{"formula": "lone Mn adatom on stepped Ag(111) at the B step (triangular microfacet)", "xc": "transition-state theory on r2SCAN+rVV10", "remark": "this method missed its lab check on barriers", "hopping rate per path along the step edge, at its foot, at 25 °C [s⁻¹]": 2.1e+08, "hopping rate per path along the step edge, at its foot, at 100 °C [s⁻¹]": 1.3e+09, "hopping rate per path along the step edge, at its foot, at 250 °C [s⁻¹]": 1e+10, "hopping rate per path along the step edge, at its foot, at 400 °C [s⁻¹]": 3.3e+10}
{"formula": "stepped Nb(110) surface with a single Mg adatom at a close-packed step", "xc": "transition-state theory on RPBE with PBEsol's prefactor", "remark": "the same calculation in r2SCAN+rVV10 missed its lab check on barriers; the slab's magnetism may be an artefact; only a scale, as the barrier is under 3 kT", "hopping rate per path along the step edge, at its foot, at 250 °C [s⁻¹]": 1.3e+11, "hopping rate per path along the step edge, at its foot, at 400 °C [s⁻¹]": 2.5e+11}
{"formula": "a single Bi adatom at an A step (with a square microfacet) of Ti(0001)", "xc": "transition-state theory on PBEsol", "remark": "the same calculation in r2SCAN+rVV10 missed its lab check on barriers", "hopping rate per path along the step edge, at its foot, at 25 °C [s⁻¹]": 4.2e+08, "hopping rate per path along the step edge, at its foot, at 100 °C [s⁻¹]": 2e+09, "hopping rate per path along the step edge, at its foot, at 250 °C [s⁻¹]": 1.2e+10, "hopping rate per path along the step edge, at its foot, at 400 °C [s⁻¹]": 3.4e+10}